Task: estimate the optB88-vdW//rev-vdW-DF2 result for the reaction AlH(CH3)2* → AlH(CH3)* + CH3* on Al-terminated RuAl(100) precovered with 11.2 CO per nm² (1.07 nm² cell) (remark: the same calculation in rev-vdW-DF2 missed its lab check on clean surfaces' barriers; an adsorbed state may be short-lived; the layer rearranges into a higher form than its reference, and a lower one may exist; the barrier may be too low, as DFT didn't follow the whole path).
Answer: activation barrier from the adsorbed reactant 2.11 eV

Task: estimate the PBEsol ΔSCF on r2SCAN+rVV10 geometries result for a C atom (in CF2; bonded to 2 F, and to 2 Si of the surface) of reacted CF2 (inserted into a surface Si-Si bond) on F-covered Si(100)-p(2×1) with all dimers doubly occupied (one F per dimer Si) (surface concentration Γ = 0.85 nm⁻²) (remark: other products may be lower).
Answer: core-level C 1s binding energy (from the vacuum level of the adsorbate-free surface, calibrated to one measured line) 293.60 eV